Computed values

At the DFT (PBEsol) level, a neutral N interstitial in CsCdN3O6 (R3) (33-atom cell, from the pure elements) shows a formation enthalpy of 2.30 eV.

At the SevenNet-0+D3(BJ) (machine-learned potential) level, a neutral Si monovacancy (4-fold site) in Ta₂RuNiSi₂ (R3m) (supercell size: 24 atoms, reference: pure elements) shows a formation enthalpy of 3.39 eV.

At the TM level, a neutral Ru monovacancy in Sc₃Ru₂Ir (P4/mmm) (supercell size: 24 atoms, reference: pure elements) (remark: doubtful: it includes the strain energy of another functional's geometry) shows a formation enthalpy of 1.16 eV.

According to DFT (PBEsol), a neutral Sc monovacancy (site 2 of 2) in Sc₃SiSe₂ (C2/c) (supercell size: 36 atoms, reference: pure elements) (remark: doubtful) has a formation enthalpy of 3.04 eV.